Computed values

We ran LDA on CsPbBrCl₂ (P4/mmm) and found that its volume is 35.5 Å³/atom.